A Cl atom (bonded to La of the surface; accepting 3 H bonds from O) of reacted Cl2 (split into 2 × Cl (on La)) on hydroxylated hexagonal La2O3(0001), with 10.0 OH per nm² (coverage 0.83 per nm²) was studied in r2SCAN on r2SCAN+rVV10 geometries (remark: one of several forms of this termination; the surface is metastable, as it has a lower form; other products may be lower; a little less sure, as it converged slowly), where its final-state Bader charge of Cl, including the core-hole charge equals 0.02 e and its gain in QTAIM electron population of the adsorbate due to the core hole (exaggerates the charge transfer) equals 0.19.
An O atom (of a hydroxyl; neighbours Ga at 1.90 Å (which has 5 O), In at 2.19 Å (5 O); H at 0.981 Å; 0.98 Å from the defect) at interstitial H (charge -1; as a hydroxyl; nearest metals Ga at 2.3 Å, Ga at 2.4 Å, In at 2.6 Å, In at 2.8 Å and Ga at 3.0 Å) in In-Ga-O in the amorphous phase (In:Ga at. ratio 2:1) was studied in DFT (r2SCAN) (remark: such values missed their lab check; a learned potential made the glass; it may ionize in a larger cell; metals trap two of the electrons, and in HSE06 such forms are almost never as stable as charge +1; includes a lasting rearrangement of the glass), where its ¹⁷O quadrupole coupling constant (C_Q) equals -5.46 MHz and its asymmetry parameter η of the electric field gradient tensor equals 0.79.
Within HSE06-D3(BJ)//r2SCAN+rVV10, the reaction O-H* + SiMe3(NHSiMe3) + H2O → O-SiMe3* + SiMe3(NH2) + H2O (first ligand exchange) on α-cristobalite SiO$_{2}$(101) at a hydroxyl coverage of 4.9 nm⁻² (one OH per silanol Si) (lateral cell size 1.63 nm²) (remark: r2SCAN+rVV10 missed its lab check on barriers; a lower path may exist) is found to have an activation energy from the adsorbed state of 1.03 eV, a saddle-point energy relative to the reactant asymptote of -0.60 eV, an E$_{a}$,rev (from adsorbed products) of 1.79 eV and an overall activation energy (maximum energy increase from any state to any later state, including desorption) of 1.59 eV.
Within hybrid DFT (HSE06), a substitutional Fe dopant in cubic diamond (C) (charge +1, spin 1/2, about D2d symmetry, nucleus: Fe with 4 C at 1.75 Å, part of the defect and with the most spin) (remark: transition-metal guests' couplings missed their lab check; the orbital term is left out, and may be large) is found to have an isotropic ⁵⁷Fe hyperfine coupling constant A$_{iso}$ of -0.10 MHz and an axial component T of the ⁵⁷Fe hyperfine tensor (A∥ = a$_{iso}$ + 2T) of 21.3 MHz.
The reaction N-TiCl3* + NH → N-TiCl2(NH)* + Cl (ligand's substitution by a radical; following N-H* + TiCl4 → N-TiCl3* + HCl; the grafted Ti is bonded to one N and two NH of the surface) on TiN(111), with a full layer of NH in the places of the next N (0.93 nm² cell) was studied in r2SCAN+rVV10 (remark: not checked against measurements), where its reaction energy from separated reactants to separated products equals -0.18 eV.
the reaction Rh(cod)(Cp)* + O* → Rh(cyclo[CCH2CH2CHCHCH2CH2CH])(Cp)* + OH* on Rh(211) precovered with 7.9 O per nm² (1.78 nm² cell, cod: 1,5-cyclooctadiene) was studied in harmonic transition-state theory on optB88-vdW//rev-vdW-DF2 (remark: the same calculation in rev-vdW-DF2 missed its lab check on clean surfaces' barriers; the surface itself rearranges; the layer rearranges into a higher form than its reference, and a lower one may exist; an adsorbate's ring lies on the surface, and has nearly left its metal; the barrier may be too high, as the path starts above the reactants' lowest state; may be too fast, as any rise to the separated fragments isn't counted), where its log10 of the forward rate coefficient in s⁻¹ per surface site at 200 °C, for unit coverages of the reactants equals 1.6, its log10 of the forward rate coefficient in s⁻¹ per surface site at 300 °C, for unit coverages of the reactants equals 3.7 and its log10 of the forward rate coefficient in s⁻¹ per surface site at 400 °C, for unit coverages of the reactants equals 5.2.
Within DFT (r2SCAN), a Zn atom (bonded to 3 O and 1 H; to 4 O without the defect; 1.89 Å from the defect) at an O vacancy holding one H (charge -1; as H on metal; the missing O was bonded to 2 Ga and 1 Zn; nearest metals Zn at 1.8 Å, Ga at 1.9 Å, Ga at 2.1 Å, Zn at 2.7 Å and Ga at 3.4 Å) in amorphous Ga-Zn oxide (Ga:Zn = 1:2) (remark: not checked against measurements; a learned potential made the glass; metals trap two of the electrons, and in HSE06 such forms are almost never as stable as charge +1; without the cell's charged background, about 0.2 eV higher per unit of positive charge; with the core hole its sign may differ) is found to have an initial-state ΔBE(Zn 1s) vs. the Zn mean in the defect-free film of 0.15 eV and an initial-state Zn 1s core-level binding energy shift relative to the same atom in the defect-free structure of 0.28 eV.
the reaction Ti(N(CH3)2)2Cl2* → Ti(N(CH3)2)Cl2* + N(CH3)2* on Si-terminated C54-TiSi2(111) precovered with 8.8 Cl per nm² (lateral cell area: 1.36 nm²) was studied in harmonic transition-state theory on rev-vdW-DF2 (remark: this method missed its lab check on clean surfaces' barriers; the surface itself rearranges; the layer rearranges into a lower form than its reference; counts from the reactant's rearranged layer; the top may be too high, as its layer is in a higher form than the reactant's; the search may have missed a lower arrangement of the layer; may include a further rebuilding of the surface; DFT didn't follow the whole path; may be too fast, as any rise to the separated fragments isn't counted), where its log10(k$_{1}$/s⁻¹), forward step, T = 200 °C equals -32.4, its log10(k$_{1}$/s⁻¹), forward step, T = 300 °C equals -25.4 and its log10(k$_{1}$/s⁻¹), forward step, T = 400 °C equals -20.4.